First-principles data

Task: estimate the rVV10+SOC result for PtZn₂Al [P4/mmm].
Answer: average DOS within approximately ±0.4 eV of the Fermi level 0.267 states/eV per atom

Task: estimate the HSE06 result for Pb₂NiN₂ [I4/mmm] (cell parameters taken from Ca₂NiN₂).
Answer: average DOS within approximately ±0.4 eV of the Fermi level 0.416 states/eV per atom

Q: What does LDA (VWN) give for Ni₃PdTl₈ [Pm3̄m] (remark: doubtful)?
A: The average DOS within approximately ±0.4 eV of the Fermi level is 0.531 states/eV per atom.

Task: estimate the r2SCAN+D3(BJ)-ATM result for Sc₂BiTe [C2/m].
Answer: average DOS within approximately ±0.4 eV of the Fermi level 0.578 states/eV per atom

Task: estimate the r2SCAN result for W₂CoRu₅ [I4/mmm].
Answer: average DOS within approximately ±0.4 eV of the Fermi level 0.837 states/eV per atom and maximum zone-centre phonon frequency ω_max of the modelled cell 268.1 cm^-1

Task: estimate the optB88-vdW result for HfIr₂Pt [Cmmm].
Answer: average DOS within approximately ±0.4 eV of the Fermi level 0.561 states/eV per atom

Task: estimate the AM05 result for CoGe2 [Cmce].
Answer: average DOS within approximately ±0.4 eV of the Fermi level 0.455 states/eV per atom

Task: estimate the HSE06 result for LaYZnAl [Imm2].
Answer: average DOS within approximately ±0.4 eV of the Fermi level 0.564 states/eV per atom

Q: What does PBEsol+D3 give for Sn₂Si₂Ge₃C [Cmm2]?
A: The average DOS within approximately ±0.4 eV of the Fermi level is 0.202 states/eV per atom and the mixing energy relative to Sn₂Si₅C and Sn₂Ge₅C in the Cmm2 structure is -28.01 meV per atom.

Task: estimate the WC result for Ag2Au2Sn [Cm].
Answer: average DOS within approximately ±0.4 eV of the Fermi level 0.294 states/eV per atom

Task: estimate the HISS result for ordered Al₀.₇₅Ga₀.₂₅Te [Pm3̄m].
Answer: average DOS within approximately ±0.4 eV of the Fermi level 0.323 states/eV per atom

Task: estimate the r2SCAN result for Au6Sn2BiSb3 [Amm2].
Answer: average DOS within approximately ±0.4 eV of the Fermi level 0.437 states/eV per atom, maximum zone-centre phonon frequency ω_max of the modelled cell 141.9 cm^-1 and mixing energy relative to Au₃SnSb₂ and Au₃SnBi₂ in the I4/mmm structure 2.991 meV per atom

Task: estimate the MS-PBEl result for Ni3PdCd8 [Pm-3m] (remark: doubtful).
Answer: average DOS within approximately ±0.4 eV of the Fermi level 0.456 states/eV per atom

Q: What does r2SCAN+D3(BJ) give for Zr₆Ta₃IrRh₂ [Cmmm]?
A: The average DOS within approximately ±0.4 eV of the Fermi level is 0.823 states/eV per atom and the mixing energy relative to Zr₂TaRh and Zr₂TaIr in the P4/mmm structure is -4.809 meV per atom.

Q: What does HSE06 give for CuFeS₂ [C2]?
A: The average DOS within approximately ±0.4 eV of the Fermi level is 0.385 states/eV per atom.

Q: What does LAK give for Mg8Cu2AlZn [P422]?
A: The average DOS within approximately ±0.4 eV of the Fermi level is 0.335 states/eV per atom.

Q: What does r2SCAN give for BaAg₃Pb [Fmm2]?
A: The average DOS within approximately ±0.4 eV of the Fermi level is 0.436 states/eV per atom and the maximum zone-centre phonon frequency ω_max of the modelled cell is 137.1 cm^-1.

Q: What does vdW-DF give for Mo₃Al₂GaSb₃ [Fmm2]?
A: The average DOS within approximately ±0.4 eV of the Fermi level is 0.257 states/eV per atom and the mixing energy relative to MoAlSb and MoGaSb in the I4mm structure is 2.254 meV per atom.

Q: What does optPBE-vdW give for La₄GePTe₂ [P2/m]?
A: The average DOS within approximately ±0.4 eV of the Fermi level is 0.370 states/eV per atom.

Task: estimate the LDA result for Ti₃V₃C₂N₄ [P3m1].
Answer: average DOS within approximately ±0.4 eV of the Fermi level 0.479 states/eV per atom

Task: estimate the HSE06 result for W₈Al₃B [P422].
Answer: average DOS within approximately ±0.4 eV of the Fermi level 0.443 states/eV per atom

Q: What does HSE06 give for Ga4AlN4Sb [Imm2]?
A: The average DOS within approximately ±0.4 eV of the Fermi level is 0.103 states/eV per atom.

Q: What does r2SCAN+SOC give for ordered W₂Si₀.₂₅Ge₀.₇₅ [P422]?
A: The average DOS within approximately ±0.4 eV of the Fermi level is 0.622 states/eV per atom.

Q: What does BEEF-vdW give for AlB2-type MgB2 [P6/mmm]?
A: The average DOS within approximately ±0.4 eV of the Fermi level is 0.230 states/eV per atom.